Sr4IrAu (P4/mmm), (101) surface, 8.5 Å film
functional: DFT (PBEsol)
work function φ: 2.55 eV

Ga2AlNAs2 (Cm)
functional: DFT (PBEsol)
calculated Eg: 0.00 eV

Y-Pd-Ga compound YPd5Ga (P4/mmm), Al_Ga, 1/4 substitution
functional: r2SCAN+SOC
energy of substitution: -0.38 eV

YCuSTe (P21/c), (010) surface, 11.0 Å film
functional: HISS+SOC
VBM depth below vacuum: 5.79 eV

As5Ga6P (P31m)
functional: r2SCAN meta-GGA
cell parameter a: 6.872 Å
lattice parameter c: 6.543 Å

RhPt4Pd7 (P-3m1), Au substituting for Pt (site 2 of 2), 25% Au
functional: r2SCAN meta-GGA
electronic density of states near the Fermi level (within about 0.4 eV): 1.488 states/eV per atom

AgN2NaO4 (Fdd2), (100) slab, slab thickness = 9.6 Å
functional: r2SCAN meta-GGA
mean nearest-neighbour distance: 1.513 Å
slab thickness d between the centres of the outermost atoms: 8.140 Å
minimum interatomic distance: 1.249 Å

CCrNNb (R3m), (11-20) slab, slab thickness = 6.1 Å
functional: HSE06 hybrid DFT
remark: doubtful: the run may have ended in a false, metastable or unconverged electronic or spin state
magnetic moment: 0.28 μB per atom

Zr3Fe (P4/mmm), Zn substituting for Fe, 1 in 8
functional: MACE-MPA-0 (machine-learned potential)
energy of substitution: -0.18 eV

NbWMn4 (F-43m)
functional: r2SCAN meta-GGA
electronic density of states near the Fermi level (within about 0.4 eV): 0.995 states/eV per atom
spin polarization P close to the Fermi level: 37.82 %
maximum local spin moment: 1.896 μB

Ga4BP4Sb (R3m)
functional: r2SCAN+D4
formation energy from the elements: -0.18 eV per atom

Y-Zr-Zn compound YZr5Zn6 (Immm), V_Zr (q = 0) (site 1 of 3), 24-atom simulation cell, with respect to the elemental phases
functional: DFT (PBEsol)
formation enthalpy: 1.98 eV

La-Ni-In compound LaNi9In2 (P4/mbm), (100) slab, slab thickness = 4.1 Å
functional: PBEsol+DMFT
long-time d-shell moment in the paramagnet (maximum over sites): 0.325 μB
instantaneous d-shell moment (maximum over sites): 1.019 μB
m*/m_band: 2.317

La-Pd-Ni-Ga compound La2Pd3NiGa2 (P3m1), Ni_Ga (q = 0) (next to 3 Ni and 3 Pd), 32-atom simulation cell, with respect to the elemental phases
functional: HSE06 hybrid DFT
remark: doubtful: it includes the strain energy of another functional's geometry
formation enthalpy: 1.36 eV

tolovkite (IrSbS) (P213), (001) surface, 15.1 Å film
functional: r2SCAN+rVV10
calculated Eg: 0.62 eV

WIr (P4/mmm), (110) surface, 7.8 Å film
functional: WC
electronic density of states near the Fermi level (within about 0.2 eV): 0.963 states/eV per atom

Ba-Au-Al compound Ba3Au4Al4 (I-42m), Au_i (q = 0), supercell of 33 atoms
functional: DFT (PBEsol)
electronic density of states near the Fermi level (within about 0.4 eV): 0.551 states/eV per atom

Na2AgCl3 (Immm), (001) surface, 11.7 Å film
functional: HSEsol
VBM depth below vacuum: 6.12 eV

Rh-Co-Ni-Al compound RhCo2Ni2Al5 (P4/mmm), (101) slab, slab thickness = 5.6 Å
functional: r2SCAN meta-GGA
electronic density of states near the Fermi level (within about 0.2 eV): 0.392 states/eV per atom
spin polarization P close to the Fermi level: 0.94 %
maximum local spin moment: 1.832 μB

Zr-Ga-Co compound Zr8GaCo3 (P422)
functional: TM
formation energy from the elements: -0.28 eV per atom

LiMnO2 (Fddd), Ag substituting for Li, 1 in 8
functional: HSE06 hybrid DFT
calculated widest gap in the density of states around EF: 2.275 eV
calculated energy gap between occupied and unoccupied states: 2.275 eV
total magnetic moment per cell: 0.000 μB
maximum local spin moment: 3.482 μB

Li-Ba-Bi compound LiBaBi (P4/nmm), (100) slab, slab thickness = 10.0 Å
functional: HISS
calculated Eg: 1.04 eV

TaSnPtS6, neutral S vacancy (next to 1 Pt and 2 Sn) in a sheet, 27-atom cell
functional: TM
remark: doubtful
work function φ: 5.25 eV

BaGa2Ge2 (P-3m1)
functional: r2SCAN meta-GGA
electronic density of states near the Fermi level (within about 0.2 eV): 0.175 states/eV per atom

Al4Zr2C5 (aluminum zirconium carbide) (R-3m), Au_Zr, 1/8 substitution
functional: DFT (PBEsol)
energy of substitution: 6.87 eV

La3SnO (lanthanum tin oxide) (R-3m), Cl_O, 1/7 substitution
functional: DFT (PBEsol)
energy of substitution: 3.65 eV

O2Sb2Sr2Te3 (C2/m)
functional: ωB97X
calculated Eg: 4.92 eV

Cu-In compound CuIn5 (I4/mcm), Pt_Cu, 1/4 substitution
functional: r2SCAN meta-GGA
electronic density of states near the Fermi level (within about 0.4 eV): 0.323 states/eV per atom

ordered In0.8Ga0.2As0.8Sb0.2 (I-4m2)
functional: DFT (PBEsol)
bulk modulus: 54 GPa

ordered Y3Ta0.5Nb0.5O7 (C2/m), V_O (q = 0) (site 1 of 5), supercell of 44 atoms
functional: HSE06 hybrid DFT
calculated widest gap in the density of states around EF: 2.768 eV
calculated energy gap between occupied and unoccupied states: 1.852 eV

Mg-Pt-Ni-Al compound MgPtNiAl (F-43m), (110) slab, slab thickness = 8.5 Å
functional: r2SCAN+rVV10
E_surf: 1.55 J/m2

Au-Al compound Au5Al2 (P-1), Sn_Al, 1/8 substitution
functional: HSE06 hybrid DFT
electronic density of states near the Fermi level (within about 0.4 eV): 0.218 states/eV per atom